At the r2SCAN+rVV10 level, a slab model of the monoclinic ZrO₂ (100) surface (P21/c, free-standing, 6 cation layers) (surface loading of 4 H₂O for every 28 Å² of each face) (remark: not checked against measurements) shows a surface stress f along the 5.23 Å cell axis (f > 0 for tension) of -2.02 N/m, a surface stress σs perpendicular to the 5.23 Å cell vector (negative if compressive) of 0.33 N/m and an absolute value of the shear surface stress τxy with x parallel to the 5.23 Å lattice vector of 0.00 N/m.